Calculated properties

one-shot HSE06 on r²SCAN+rVV10 orbitals and geometries predicts that a free-standing (100) film of 8 cation layers cut from tetragonal (P42/nmc) HfO2 (indexed on a 3.6 × 3.6 × 5.2 Å cell, with 5 H2O taken up on each face per 37 Å² cell) (remark: this method missed its lab check; it may have no barrier to the lower form; some molecules are loosely bound and turn easily; sensitive to the arrangement of H; only metastable; the k-mesh can miss a band edge) has an ionization energy from the bulk VBM averaged over both surfaces of 6.90 eV. r²SCAN+rVV10 gives an isolated slab with 6 metal-atom layers built from bulk ferroelectric Pca21 ZrO2 in the (001) orientation (polar along c, unpassivated, lateral cell optimized, areas and face polarities as cut) (remark: not checked against measurements; the film left that phase as it relaxed, and what it became depends on the search; the k-mesh can miss a band edge) an ionisation potential at the positive polar surface of 8.27 eV, an ionization potential of the negatively polarized surface of 8.26 eV, an EA (positive polar face) of 3.66 eV, an electron affinity (negative polarization face) of 3.65 eV and a calculated electronic band gap (counting any surface states) of 4.61 eV. r²SCAN+rVV10 predicts that a freestanding Hf0.5Zr0.5O2 membrane with (110) faces and 2 cation layers, derived from the tetragonal P42/nmc polymorph (orientation given in the axes of a 3.6 × 3.6 × 5.2 Å cell, Hf planes alternating with Zr planes, 2 H2O per surface, in-plane cell area 26 Å²) (remark: the same calculation in HSE06 missed its lab check; sensitive to the arrangement of H; the k-mesh can miss a band edge) has an ionization energy from the bulk VBM averaged over both surfaces of 5.91 eV.